Calculated properties

Compound	Symmetry	System	Theory	Result	expt.
PdAl4Si	R-3m	-	phonons alone in r2SCAN, at 300 K	electron mean free path λ at 300 K (r2SCAN, with any SOC correction) 9.6 nm; intrinsic (phonon-limited) resistivity ρ at 300 K 14.62 μΩ cm	-
Rb₂TcBr₆	Fm3̄m, cubic	-	hybrid DFT (HSE06)	calculated minimum direct band gap 2.59 eV	-
MgSbF₅	C2/c, monoclinic	-	DFT (r2SCAN)	formation enthalpy -2.99 eV atom⁻¹	-
Zr₅TaN₆	C2/m, monoclinic	-	DFT (r2SCAN)	B_0 277 GPa	-
CaBi2Ta2O9	I4/mmm	-	hybrid DFT (HSE06)	calculated band gap 3.64 eV	-
alpha-aluminum(III) oxide	R3̄c, rhombohedral	-	hybrid DFT (HSE06)	calculated minimum direct band gap 8.16 eV	band gap = 8.8 eV (α (sapphire))
BaMg5Sn2	Immm	-	derived from Eliashberg theory (on r2SCAN's linear response, with PBEsol's spin-orbit correction)	clean-limit depairing current density 0.00 MA/cm²	-
double perovskite Ca₂NiWO₆	-	-	r2SCAN+U	wavenumber of the softest optical phonon 88 cm-1	-
Ag₂MgSnS₄	P4̄2m, tetragonal	-	hybrid DFT (HSE06)	calculated minimum direct band gap 1.59 eV	-
SrNb₆O₁₆	Cm, monoclinic	-	hybrid DFT (HSE06)	formation enthalpy -2.82 eV atom⁻¹	-
Hf3PtC	Cmcm	-	DFT (r2SCAN)	mean free path above which phonons carry half of the heat at 300 K (Boltzmann transport, r²SCAN) 26.4 nm; Γ_4ph/Γ_total of heat-carrying phonons at 300 K (r2SCAN, BTE) 7.7 %	-
CaIrSn2	Cmcm	(010) surface	DFT (r2SCAN)	surface formation energy 0.74 J/m²	-